Formula  Symmetry  Theory  Remark  net spin moment [μ_B/atom]
rhombohedral AlO3Pr  -  r²SCAN  4f moments left out  0.00
Ca2N3V  C2/c, no. 15  r²SCAN  -  0.00